Relaxed structures from a DFT study of interstitial H near the interface of amorphous Al2O3 on bixbyite In2O3(001)

They can include metastable forms and reference structures, such as a clean host or a free molecule. Learned potentials proposed many of the starting structures, and made any amorphous part.

A periodic cell (Al44HIn48O138, charge -1), relaxed in r2SCAN:
231
Lattice="10.1571 0 0 0 10.1571 0 0 0 26.5713" pbc="T T T"
O 6.432 4.007 0.127
O 1.924 4.354 0.178
O 3.854 9.484 0.305
In 2.697 7.791 1.006
In 0.114 4.94 1.127
In 7.837 2.717 1.158
In 7.624 7.758 1.19
In 0.187 9.93 1.175
In 5.27 0.56 1.255
In 2.71 2.763 1.3
In 5.381 5.446 1.305
O 9.272 1.302 2.131
O 1.234 6.452 2.107
O 6.302 9.098 2.131
O 4.197 4.033 2.227
O 4.033 6.796 2.351
O 1.719 9.179 2.394
O 3.657 1.319 2.545
O 8.726 4.162 2.49
O 6.815 6.35 2.545
O 9.081 8.688 2.482
O 6.476 1.747 2.622
O 1.351 3.675 2.676
In 7.794 0.147 3.374
In 2.678 5.261 3.356
In 9.967 2.708 3.731
In 0.476 7.754 3.673
In 5.514 7.771 3.711
In 4.917 2.683 3.796
In 2.659 0.16 4.031
In 7.788 5.234 4.1
O 1.346 1.718 4.834
O 6.442 3.685 4.846
O 9.098 6.823 4.816
O 3.984 8.733 4.774
O 8.732 1.284 4.897
O 3.656 4.143 4.92
O 1.717 6.365 4.887
O 6.773 9.201 4.875
O 1.233 9.117 5.209
O 4.09 1.345 5.288
O 9.202 4.042 5.286
O 6.314 6.447 5.257
In 0.142 0.499 6.245
In 2.66 7.788 6.241
In 7.749 7.788 6.239
In 5.214 9.979 6.241
In 2.676 2.713 6.252
In 7.766 2.704 6.266
In 5.213 4.913 6.268
In 0.15 5.595 6.253
O 6.32 1.373 7.211
O 1.258 4.054 7.228
O 4.089 6.451 7.218
O 9.178 9.124 7.204
O 1.705 1.285 7.595
O 6.786 4.135 7.582
O 8.725 6.365 7.574
O 6.403 8.759 7.649
O 3.63 9.218 7.565
O 9.102 1.732 7.669
O 4.012 3.673 7.695
O 1.333 6.826 7.672
In 7.743 0.172 8.425
In 2.674 5.25 8.456
In 0.487 2.709 8.779
In 5.556 2.711 8.797
In 4.855 7.802 8.768
In 9.942 7.792 8.781
In 2.665 0.173 9.121
In 7.76 5.254 9.108
O 9.105 3.673 9.888
O 6.406 6.832 9.857
O 1.316 8.767 9.915
O 6.78 1.283 9.972
O 4.002 1.741 9.954
O 1.706 4.136 10.012
O 3.625 6.386 9.991
O 8.708 9.224 9.966
O 6.358 4.068 10.332
O 4.077 9.156 10.341
O 1.237 1.373 10.379
O 9.181 6.449 10.359
In 5.186 0.536 11.333
In 7.776 2.716 11.287
In 0.13 4.89 11.307
In 5.237 5.613 11.287
In 2.668 7.825 11.309
In 7.712 7.802 11.287
In 0.104 10.005 11.314
In 2.665 2.687 11.356
O 4.131 4.038 12.191
O 6.263 9.135 12.26
O 9.169 1.377 12.4
O 1.219 6.434 12.361
O 6.785 6.379 12.628
O 6.419 1.819 12.662
O 8.746 4.126 12.656
O 4.012 6.885 12.708
O 9.074 8.777 12.673
O 1.66 9.191 12.687
O 1.357 3.656 12.784
O 3.614 1.309 12.869
In 7.661 0.136 13.435
In 2.726 5.278 13.38
In 4.91 2.753 13.85
In 0.38 7.745 13.803
In 9.98 2.737 13.914
In 5.502 7.764 13.929
In 7.861 5.327 14.147
In 2.56 0.064 14.277
O 3.831 4.283 14.832
O 8.907 6.99 14.905
O 6.954 8.988 14.916
O 4.137 9.035 15.03
O 1.061 1.415 15.086
O 6.704 3.593 15.084
O 8.675 1.133 15.222
O 5.784 1.259 15.22
O 9.322 4.168 15.35
O 6.102 6.188 15.281
O 2.107 6.287 15.256
O 1.101 8.898 15.474
Al 7.242 2.02 15.768
Al 7.977 8.085 15.958
Al 4.771 0.14 16.09
Al 10.123 0.181 16.086
Al 5.999 4.759 16.239
O 3.346 1.174 16.29
Al 3.04 4.953 16.282
O 1.591 3.883 16.44
Al 1.668 7.345 16.648
Al 1.908 2.091 16.703
Al 0.046 4.803 16.707
O 9.126 9.071 16.936
O 4.624 4.107 17.133
O 0.115 6.528 17.216
O 7.435 4.897 17.39
O 7.061 7.626 17.387
O 0.628 1.079 17.521
O 7.28 2.077 17.539
O 2.852 6.145 17.636
O 5.558 9.898 17.596
O 1.468 8.508 18.052
O 9.736 3.955 18.302
Al 9.867 8.125 18.348
Al 7.973 3.492 18.384
Al 7.582 6.328 18.407
O 2.452 2.761 18.46
Al 4.164 3.19 18.543
Al 5.844 8.303 18.584
Al 6.511 0.829 18.686
O 4.145 7.984 19.003
Al 0.777 0.692 19.241
Al 1.088 3.599 19.29
O 5.03 1.823 19.389
Al 3.329 6.193 19.39
O 6.217 6.608 19.429
Al 2.608 8.705 19.373
O 8.905 6.949 19.455
O 6.801 9.433 19.607
O 9.744 9.535 19.605
O 6.925 3.92 19.717
O 4.272 4.545 19.659
O 2.474 0.262 19.762
O 7.734 1.487 20.001
O 0.317 2.192 20.111
O 1.842 4.913 20.182
O 2.129 7.335 20.354
Al 5.954 5.315 20.602
Al 8.231 9.825 20.619
Al 3.947 0.984 20.756
Al 6.456 2.562 20.898
O 4.298 6.226 21.229
Al 8.582 6.777 21.25
Al 9.188 2.311 21.393
Al 3.721 4.21 21.413
O 3.119 2.447 21.474
Al 1.678 6.135 21.635
O 5.539 1.192 21.73
O 7.326 5.673 21.74
O 5.455 3.933 21.791
O 7.938 8.376 21.791
O 3.731 9.451 21.76
O 9.087 0.608 21.927
O 10.072 6.135 22.023
O 7.734 2.954 22.08
Al 4.022 7.686 22.194
O 0.118 3.368 22.402
O 2.465 4.613 22.613
Al 1.79 2.807 22.697
O 1.464 0.938 22.849
O 2.452 7.287 22.921
Al 6.962 4.215 23.091
Al 2.881 10.088 23.166
Al 10.027 0.322 23.313
Al 6.986 8.287 23.338
Al 9.991 4.909 23.366
Al 5.713 1.144 23.482
O 5.271 7.721 23.47
O 0.037 8.846 23.988
O 6.925 10.009 23.984
O 4.077 0.816 24.101
O 6.148 2.694 24.151
O 8.484 4.655 24.164
O 6.194 5.383 24.173
O 8.046 7.38 24.402
H 0.921 9.156 24.433
O 1.626 3.023 24.494
O 1.006 5.744 24.497
O 2.363 9.298 24.624
O 9.417 1.188 24.74
Al 1.972 7.422 24.668
Al 4.913 6.324 24.912
O 4.104 4.536 25.136
Al 2.334 4.607 25.077
Al 7.556 5.8 25.268
Al 7.921 0.381 25.398
Al 9.454 7.8 25.458
Al 0.44 2.282 25.607
Al 5.259 3.244 25.57
O 3.349 6.856 25.593
Al 3.191 0.482 25.742
O 0.941 7.879 26.158
O 6.113 6.706 26.279
O 8.679 9.201 26.325
O 4.176 2.004 26.389
O 1.547 1.141 26.489
O 6.915 1.186 26.519
O 8.826 6.356 26.54
O 9.55 3.253 26.567

A periodic cell (Al44HIn48O138, charge +1), relaxed in HSE06:
231
Lattice="10.1571 0 0 0 10.1571 0 0 0 26.5713" pbc="T T T"
O 1.903 4.417 0.13
O 6.481 4.015 0.192
O 3.854 9.531 0.256
In 2.653 7.763 0.943
In 0.101 4.93 1.051
In 0.194 9.826 1.122
In 7.854 2.687 1.163
In 7.607 7.738 1.173
In 5.273 0.555 1.269
In 2.712 2.851 1.272
In 5.346 5.446 1.27
O 9.3 1.24 2.118
O 1.203 6.422 2.116
O 6.302 9.088 2.134
O 4.191 4.063 2.259
O 4.003 6.811 2.314
O 1.725 9.151 2.4
O 3.647 1.347 2.532
O 8.75 4.142 2.483
O 6.787 6.341 2.538
O 9.074 8.655 2.485
O 6.48 1.723 2.641
O 1.359 3.669 2.672
In 2.657 5.267 3.343
In 7.817 0.129 3.352
In 9.978 2.692 3.699
In 0.486 7.746 3.658
In 5.519 7.766 3.688
In 4.913 2.688 3.783
In 2.662 0.162 4
In 7.797 5.23 4.073
O 1.353 1.717 4.829
O 6.444 3.69 4.831
O 9.109 6.813 4.808
O 4.002 8.736 4.756
O 8.747 1.287 4.873
O 3.658 4.147 4.918
O 1.728 6.375 4.881
O 6.786 9.193 4.857
O 6.324 6.446 5.24
O 1.252 9.124 5.194
O 4.095 1.341 5.27
O 9.21 4.044 5.265
In 0.158 0.509 6.229
In 2.688 2.716 6.24
In 7.779 2.709 6.243
In 0.156 5.597 6.241
In 2.672 7.796 6.228
In 7.758 7.789 6.222
In 5.229 9.981 6.219
In 5.224 4.913 6.254
O 6.341 1.376 7.18
O 1.275 4.064 7.213
O 4.097 6.455 7.2
O 9.186 9.133 7.174
O 3.645 9.222 7.543
O 1.72 1.295 7.583
O 9.124 1.741 7.641
O 6.803 4.141 7.563
O 8.736 6.377 7.559
O 1.338 6.831 7.645
O 6.412 8.768 7.622
O 4.032 3.679 7.676
In 7.759 0.182 8.404
In 2.689 5.261 8.443
In 0.503 2.72 8.771
In 5.58 2.724 8.783
In 4.868 7.811 8.756
In 9.956 7.803 8.766
In 2.684 0.186 9.111
In 7.776 5.265 9.101
O 6.422 6.844 9.836
O 6.803 1.31 9.932
O 4.023 1.754 9.935
O 9.127 3.689 9.875
O 1.335 8.78 9.887
O 8.732 9.231 9.929
O 1.717 4.147 9.989
O 3.643 6.405 9.966
O 6.377 4.088 10.308
O 9.202 6.454 10.331
O 4.091 9.175 10.312
O 1.262 1.386 10.354
In 5.207 0.554 11.315
In 2.686 2.708 11.348
In 7.799 2.738 11.279
In 0.154 4.907 11.309
In 5.26 5.633 11.283
In 2.689 7.844 11.3
In 7.733 7.812 11.275
In 0.124 10.021 11.297
O 4.141 4.068 12.18
O 6.298 9.164 12.217
O 9.19 1.397 12.377
O 1.251 6.452 12.354
O 6.431 1.836 12.615
O 8.779 4.143 12.65
O 6.812 6.388 12.605
O 9.1 8.794 12.63
O 4.036 6.904 12.685
O 1.684 9.217 12.653
O 3.628 1.344 12.849
O 1.383 3.679 12.771
In 7.684 0.159 13.415
In 2.755 5.3 13.402
In 4.941 2.776 13.827
In 0.397 7.773 13.783
In 10.008 2.754 13.92
In 5.524 7.776 13.916
In 7.897 5.332 14.157
In 2.559 0.093 14.266
O 3.939 4.354 14.839
O 8.942 6.996 14.876
O 6.985 8.985 14.857
O 4.171 9.104 14.979
O 1.071 1.432 15.092
O 6.743 3.604 15.06
O 8.686 1.138 15.195
O 5.812 1.307 15.181
O 6.159 6.198 15.262
O 2.131 6.283 15.26
O 9.373 4.168 15.367
O 1.115 8.918 15.428
Al 7.275 2.038 15.779
Al 7.984 8.077 15.917
Al 4.779 0.215 16.048
Al 10.139 0.181 16.086
Al 5.981 4.746 16.199
O 3.349 1.214 16.293
Al 3.097 4.974 16.301
O 1.653 3.901 16.455
Al 1.908 2.108 16.75
Al 0.092 4.783 16.749
Al 1.706 7.335 16.656
O 9.126 9.055 16.897
O 4.639 4.094 17.163
O 0.172 6.51 17.243
O 7.033 7.648 17.346
O 7.438 4.888 17.365
O 0.617 1.084 17.535
O 5.638 10.007 17.515
O 7.346 2.096 17.553
O 3.037 6.239 17.604
O 1.426 8.541 17.994
Al 9.825 8.104 18.313
Al 8.004 3.526 18.399
O 9.782 3.966 18.367
Al 7.431 6.315 18.372
Al 5.859 8.456 18.446
O 2.416 2.781 18.526
Al 4.138 3.207 18.584
Al 6.543 0.877 18.701
O 4.191 8.212 18.937
O 5.917 6.466 19.222
Al 0.728 0.673 19.263
Al 3.829 6.397 19.285
Al 2.574 8.718 19.286
O 5.007 1.814 19.389
O 8.745 6.946 19.417
Al 1.077 3.551 19.454
O 6.819 9.43 19.557
O 9.718 9.489 19.609
O 6.905 3.9 19.711
O 4.188 4.547 19.715
O 2.423 0.238 19.774
O 7.705 1.442 20.067
O 2.217 7.229 20.134
O 0.258 2.138 20.189
O 1.799 4.672 20.624
Al 5.885 5.253 20.599
Al 8.212 9.831 20.644
Al 3.932 0.969 20.735
Al 6.466 2.554 20.921
O 4.385 6.32 21.192
Al 8.486 6.799 21.225
Al 1.562 6.266 21.435
O 3.062 2.349 21.518
Al 3.596 4.153 21.472
Al 9.239 2.241 21.578
O 5.519 1.198 21.75
O 7.245 5.689 21.688
O 5.414 3.908 21.786
O 7.834 8.38 21.791
O 3.741 9.448 21.765
O 9.999 6.148 21.937
O 9.136 0.51 22.027
O 7.745 2.961 22.109
Al 3.992 7.682 22.201
O 0.167 3.331 22.549
O 2.366 7.229 22.772
Al 1.84 2.728 22.86
O 1.467 0.839 22.989
O 2.754 4.363 23.039
Al 6.903 4.242 23.078
Al 2.966 10.155 23.151
Al 9.944 4.935 23.326
Al 6.899 8.325 23.348
Al 10.104 0.021 23.401
Al 5.704 1.211 23.493
O 5.186 7.761 23.525
O 0.146 8.521 23.952
O 6.856 10.039 24.006
O 4.065 0.921 24.148
O 8.422 4.73 24.114
O 6.133 2.75 24.182
O 6.117 5.403 24.176
O 7.937 7.442 24.438
O 0.942 5.733 24.462
Al 1.685 7.481 24.487
O 1.669 2.881 24.645
O 2.629 9.189 24.594
O 9.45 0.997 24.786
Al 4.838 6.349 24.94
Al 2.369 4.576 24.958
H 3.401 8.713 24.977
Al 7.504 5.849 25.232
Al 7.88 0.35 25.408
O 4.137 4.64 25.438
O 3.216 6.966 25.442
Al 9.424 7.826 25.428
Al 0.407 2.171 25.625
Al 5.302 3.312 25.621
Al 3.215 0.664 25.805
O 6.057 6.733 26.301
O 0.89 8.015 26.27
O 8.608 9.171 26.352
O 6.902 1.182 26.538
O 4.202 2.076 26.451
O 8.804 6.359 26.515
O 1.548 1.089 26.552
O 9.538 3.189 26.559

A periodic cell (Al44HIn48O138, charge +1), relaxed in HSE06:
231
Lattice="10.1571 0 0 0 10.1571 0 0 0 26.5713" pbc="T T T"
O 7.005 1.148 0.005
O 9.614 3.078 0.116
O 6.41 4.053 0.11
O 1.913 4.479 0.219
O 3.885 9.487 0.342
In 2.713 7.758 0.925
In 0.291 9.732 1.004
In 7.719 2.791 1.108
In 0.089 4.956 1.091
In 7.609 7.777 1.136
In 5.289 0.569 1.241
In 2.732 2.808 1.22
H 9.878 2.016 1.319
In 5.333 5.479 1.261
O 9.659 1.328 2.004
O 1.179 6.436 2.142
O 6.301 9.094 2.148
O 4.207 4.053 2.225
O 4 6.796 2.341
O 1.754 9.136 2.401
O 3.682 1.354 2.542
O 8.723 4.104 2.475
O 6.804 6.356 2.512
O 9.074 8.778 2.472
O 6.544 1.726 2.622
O 1.377 3.655 2.669
In 2.653 5.258 3.333
In 7.765 0.094 3.382
In 0.484 7.775 3.654
In 5.509 7.757 3.69
In 4.906 2.692 3.774
In 10.027 2.748 3.772
In 2.673 0.158 3.986
In 7.784 5.239 4.064
O 8.766 1.288 4.783
O 1.369 1.712 4.849
O 6.446 3.681 4.811
O 9.098 6.825 4.782
O 3.999 8.73 4.758
O 3.66 4.142 4.905
O 1.722 6.371 4.878
O 6.767 9.18 4.88
O 6.318 6.434 5.227
O 1.256 9.126 5.189
O 4.103 1.337 5.268
O 9.195 4.06 5.268
In 0.167 0.494 6.228
In 7.764 2.701 6.231
In 0.159 5.609 6.239
In 2.671 7.785 6.226
In 7.749 7.775 6.233
In 5.21 9.97 6.236
In 2.7 2.706 6.252
In 5.217 4.906 6.254
O 6.344 1.366 7.167
O 1.271 4.058 7.194
O 4.093 6.446 7.193
O 9.18 9.127 7.16
O 6.798 4.131 7.546
O 8.731 6.366 7.546
O 3.634 9.21 7.544
O 1.717 1.284 7.584
O 9.122 1.732 7.593
O 1.332 6.829 7.642
O 6.403 8.758 7.625
O 4.032 3.671 7.672
In 7.755 0.172 8.403
In 2.68 5.251 8.443
In 0.497 2.709 8.763
In 5.574 2.71 8.787
In 4.859 7.797 8.765
In 9.95 7.793 8.772
In 2.674 0.17 9.12
In 7.769 5.249 9.097
O 6.416 6.825 9.827
O 6.794 1.294 9.925
O 4.016 1.734 9.924
O 9.112 3.663 9.854
O 1.329 8.764 9.887
O 8.726 9.217 9.918
O 1.706 4.13 9.97
O 3.633 6.393 9.956
O 1.248 1.37 10.346
O 6.37 4.071 10.293
O 9.192 6.435 10.316
O 4.083 9.158 10.312
In 5.192 0.538 11.328
In 2.68 2.687 11.346
In 7.783 2.718 11.282
In 0.139 4.883 11.301
In 5.249 5.61 11.281
In 2.681 7.826 11.307
In 7.723 7.798 11.274
In 0.119 10.006 11.306
O 4.133 4.043 12.158
O 6.292 9.145 12.215
O 1.235 6.433 12.34
O 9.17 1.375 12.37
O 6.415 1.816 12.623
O 8.753 4.125 12.625
O 6.8 6.37 12.59
O 9.093 8.776 12.62
O 1.352 3.654 12.736
O 4.029 6.876 12.674
O 1.678 9.196 12.653
O 3.622 1.309 12.833
In 7.67 0.133 13.427
In 2.735 5.273 13.379
In 0.387 7.751 13.784
In 4.919 2.73 13.856
In 9.994 2.729 13.911
In 5.518 7.744 13.923
In 7.872 5.311 14.141
In 2.567 0.058 14.277
O 3.821 4.243 14.802
O 8.915 6.984 14.849
O 6.984 8.953 14.868
O 4.17 9.048 14.975
O 1.059 1.401 15.063
O 6.718 3.569 15.079
O 8.677 1.121 15.193
O 5.805 1.243 15.2
O 6.119 6.143 15.238
O 2.142 6.27 15.244
O 9.343 4.161 15.319
O 1.106 8.891 15.427
Al 7.255 2.001 15.784
Al 7.998 8.063 15.939
Al 4.784 0.131 16.078
Al 10.14 0.164 16.079
O 3.342 1.153 16.238
Al 6.026 4.738 16.242
Al 3.053 4.92 16.275
O 1.6 3.856 16.412
Al 1.919 2.077 16.709
Al 0.055 4.764 16.709
Al 1.669 7.289 16.655
O 9.139 9.051 16.909
O 4.631 4.093 17.111
O 0.108 6.496 17.185
O 7.455 4.873 17.389
O 7.061 7.601 17.355
O 0.643 1.061 17.515
O 7.307 2.057 17.555
O 2.852 6.113 17.632
O 5.571 9.897 17.584
O 1.464 8.487 18.016
O 9.764 3.931 18.308
Al 9.864 8.124 18.343
Al 7.998 3.476 18.404
Al 7.587 6.317 18.395
O 2.459 2.762 18.458
Al 4.174 3.2 18.548
Al 5.859 8.297 18.571
Al 6.517 0.813 18.709
O 4.15 7.985 18.977
Al 0.765 0.688 19.251
Al 1.099 3.572 19.336
Al 2.601 8.7 19.339
O 5.023 1.82 19.384
Al 3.38 6.22 19.379
O 6.219 6.593 19.411
O 8.9 6.944 19.44
O 4.294 4.564 19.647
O 6.824 9.41 19.591
O 9.745 9.523 19.596
O 6.942 3.903 19.725
O 2.465 0.25 19.757
O 7.731 1.444 20.05
O 0.304 2.173 20.146
O 1.889 4.849 20.262
O 2.123 7.309 20.296
Al 5.942 5.301 20.591
Al 8.244 9.818 20.643
Al 3.927 1.013 20.76
Al 6.473 2.559 20.906
O 4.286 6.248 21.214
Al 8.557 6.772 21.236
Al 3.672 4.245 21.402
Al 9.227 2.246 21.508
O 3.092 2.472 21.503
Al 1.66 6.153 21.62
O 5.527 1.214 21.73
O 7.307 5.664 21.746
O 5.437 3.938 21.785
O 7.894 8.359 21.793
O 3.737 9.492 21.778
O 9.172 0.522 22.004
O 10.048 6.114 21.986
O 7.738 2.926 22.111
Al 3.983 7.713 22.175
O 0.118 3.381 22.455
O 2.474 4.667 22.697
Al 1.795 2.854 22.77
O 2.404 7.333 22.859
O 1.49 0.973 22.95
Al 6.937 4.23 23.07
Al 2.94 0.006 23.195
Al 6.942 8.288 23.331
Al 0.004 0.073 23.38
Al 9.948 4.942 23.368
Al 5.737 1.185 23.468
O 5.222 7.719 23.477
O 0.123 8.575 23.957
O 6.897 10.013 23.997
O 4.116 0.926 24.124
O 6.17 2.717 24.177
O 8.44 4.661 24.183
O 6.119 5.365 24.186
O 7.95 7.373 24.433
Al 1.77 7.709 24.52
O 1.595 3.163 24.559
O 0.83 5.889 24.55
O 2.509 9.352 24.65
O 9.492 1.041 24.773
Al 4.823 6.366 24.866
Al 2.286 4.854 25.095
O 4.061 4.598 25.247
Al 7.486 5.807 25.245
Al 7.938 0.339 25.379
Al 9.464 7.741 25.367
Al 0.476 2.223 25.541
Al 5.226 3.306 25.522
O 3.141 6.834 25.465
Al 3.247 0.476 25.732
O 6.015 6.742 26.282
O 0.891 8.049 26.323
O 8.636 9.126 26.305
O 4.239 2.024 26.429
O 1.618 1.167 26.497
O 8.787 6.326 26.553

A periodic cell (Al44HIn48O138, charge -1), relaxed in HSE06:
231
Lattice="10.1571 0 0 0 10.1571 0 0 0 26.5713" pbc="T T T"
O 7.057 1.13 0.015
H 9.758 0.896 0.13
O 9.602 3.258 0.058
O 6.532 4.066 0.129
O 1.969 4.595 0.284
O 3.874 9.548 0.363
In 2.666 7.849 0.943
In 0.08 4.983 1.112
In 7.565 7.776 1.105
In 0.103 9.811 1.143
In 5.32 0.617 1.248
In 7.911 2.683 1.169
In 2.739 2.835 1.17
In 5.359 5.457 1.258
O 4.194 4.086 2.233
O 1.169 6.473 2.174
O 6.298 9.125 2.16
O 3.982 6.834 2.313
O 9.223 1.335 2.376
O 1.67 9.211 2.422
O 3.629 1.386 2.549
O 8.729 4.199 2.521
O 6.766 6.383 2.532
O 9.023 8.677 2.495
O 6.453 1.774 2.663
O 1.379 3.649 2.681
In 2.629 5.274 3.295
In 7.779 0.177 3.405
In 9.969 2.739 3.745
In 0.45 7.785 3.665
In 5.49 7.798 3.657
In 4.879 2.715 3.763
In 2.63 0.203 3.983
In 7.762 5.258 4.07
O 9.084 6.837 4.833
O 3.976 8.758 4.76
O 1.324 1.733 4.877
O 6.414 3.708 4.854
O 3.632 4.168 4.915
O 1.71 6.377 4.895
O 6.75 9.209 4.888
O 8.691 1.275 5.016
O 6.293 6.468 5.243
O 1.23 9.141 5.22
O 4.073 1.362 5.291
O 9.175 4.067 5.302
In 2.668 2.731 6.236
In 5.196 4.923 6.239
In 0.141 5.615 6.234
In 2.651 7.802 6.209
In 7.728 7.8 6.225
In 5.198 9.993 6.218
In 0.128 0.517 6.254
In 7.749 2.719 6.268
O 6.302 1.379 7.218
O 1.25 4.072 7.224
O 4.075 6.46 7.205
O 9.162 9.132 7.205
O 1.701 1.304 7.608
O 6.769 4.148 7.58
O 8.712 6.381 7.574
O 6.387 8.773 7.642
O 3.622 9.218 7.555
O 9.092 1.746 7.711
O 4.005 3.689 7.686
O 1.32 6.84 7.658
In 7.733 0.184 8.417
In 2.662 5.264 8.435
In 0.487 2.721 8.78
In 5.549 2.723 8.787
In 4.845 7.807 8.752
In 9.93 7.801 8.769
In 2.662 0.178 9.114
In 7.756 5.261 9.102
O 6.396 6.836 9.845
O 4.003 1.74 9.938
O 9.105 3.689 9.887
O 1.313 8.772 9.897
O 8.705 9.226 9.949
O 6.773 1.298 9.959
O 1.701 4.143 9.992
O 3.62 6.399 9.966
O 6.359 4.077 10.314
O 9.18 6.45 10.342
O 4.073 9.164 10.322
O 1.244 1.375 10.374
In 5.187 0.541 11.327
In 2.672 2.693 11.348
In 7.771 2.721 11.284
In 0.128 4.892 11.306
In 5.235 5.617 11.278
In 2.673 7.83 11.301
In 7.712 7.804 11.281
In 0.106 10.008 11.306
O 4.127 4.045 12.164
O 6.279 9.146 12.234
O 1.23 6.433 12.348
O 9.16 1.375 12.379
O 6.414 1.819 12.641
O 8.747 4.123 12.639
O 6.79 6.372 12.604
O 9.085 8.78 12.64
O 1.348 3.657 12.749
O 4.021 6.878 12.682
O 1.673 9.194 12.655
O 3.622 1.308 12.841
In 7.661 0.13 13.439
In 2.732 5.27 13.38
In 0.382 7.748 13.784
In 4.917 2.725 13.862
In 9.992 2.722 13.909
In 5.52 7.734 13.928
In 7.865 5.302 14.146
In 2.573 0.05 14.274
O 3.815 4.229 14.8
O 8.917 6.968 14.851
O 6.986 8.935 14.882
O 1.061 1.389 15.049
O 4.174 9.034 14.978
O 6.715 3.561 15.088
O 8.678 1.109 15.196
O 5.812 1.226 15.199
O 2.152 6.261 15.239
O 9.337 4.147 15.323
O 6.117 6.132 15.252
O 1.116 8.881 15.419
Al 7.258 1.992 15.784
Al 8.004 8.044 15.95
Al 4.793 0.114 16.081
Al 10.149 0.144 16.07
O 3.35 1.14 16.219
Al 6.042 4.731 16.266
Al 3.058 4.902 16.276
O 1.599 3.842 16.392
Al 1.929 2.066 16.703
Al 0.054 4.746 16.71
Al 1.683 7.268 16.658
O 9.156 9.028 16.9
O 4.638 4.077 17.109
O 0.117 6.479 17.179
O 7.471 4.861 17.398
O 7.09 7.575 17.374
O 0.664 1.033 17.491
O 7.305 2.044 17.547
O 2.853 6.093 17.622
O 5.585 9.872 17.58
O 1.481 8.467 18.008
O 9.768 3.913 18.295
Al 9.881 8.088 18.347
O 2.471 2.754 18.431
Al 8.006 3.448 18.411
Al 7.613 6.293 18.43
Al 4.184 3.186 18.555
Al 5.868 8.264 18.587
Al 6.524 0.793 18.714
O 4.155 7.956 18.962
Al 0.782 0.648 19.225
Al 1.108 3.556 19.332
Al 2.622 8.681 19.34
O 5.026 1.797 19.369
Al 3.321 6.167 19.396
O 6.234 6.581 19.419
O 8.935 6.907 19.465
O 4.303 4.548 19.648
O 6.831 9.391 19.593
O 9.754 9.491 19.561
O 2.482 0.233 19.741
O 6.945 3.893 19.715
O 7.742 1.434 20.017
O 0.311 2.133 20.07
O 1.892 4.889 20.174
O 2.113 7.313 20.298
Al 5.959 5.303 20.614
Al 8.27 9.773 20.638
Al 3.946 1.001 20.773
Al 6.487 2.552 20.907
O 4.295 6.244 21.213
Al 8.618 6.723 21.306
Al 9.243 2.221 21.447
Al 3.717 4.231 21.41
O 3.102 2.477 21.476
Al 1.67 6.155 21.639
O 5.55 1.207 21.723
O 7.331 5.632 21.747
O 5.46 3.924 21.78
O 7.932 8.33 21.788
O 3.75 9.497 21.783
O 9.237 0.496 21.926
O 10.093 6.061 22.044
O 7.763 2.887 22.085
Al 4.006 7.708 22.204
O 0.144 3.386 22.273
O 2.478 4.678 22.622
Al 1.776 2.887 22.744
O 2.419 7.349 22.858
O 1.532 1.029 22.98
Al 7.02 4.192 23.091
Al 2.972 0.037 23.21
Al 0.019 0.119 23.366
Al 7.003 8.255 23.359
Al 5.803 1.174 23.471
Al 10.1 4.817 23.48
O 5.271 7.679 23.47
O 0.143 8.636 23.956
O 6.94 9.991 23.983
O 4.165 0.967 24.1
O 6.238 2.709 24.163
O 8.509 4.593 24.165
O 6.165 5.296 24.218
O 8.016 7.247 24.357
O 1.287 3.457 24.46
Al 1.777 7.765 24.534
O 9.439 1.152 24.615
O 0.827 6.024 24.596
O 2.58 9.372 24.655
Al 4.867 6.332 24.87
O 4.071 4.567 25.229
Al 2.304 5.013 25.195
Al 7.557 5.713 25.274
Al 8.009 0.327 25.397
O 3.164 6.816 25.426
Al 9.497 7.685 25.351
Al 5.339 3.34 25.534
Al 0.411 2.277 25.563
Al 3.318 0.56 25.722
O 8.504 8.98 26.203
O 1.865 1.49 26.267
O 6.014 6.731 26.279
O 0.904 8.091 26.327
O 4.399 2.061 26.451
O 8.797 6.304 26.56
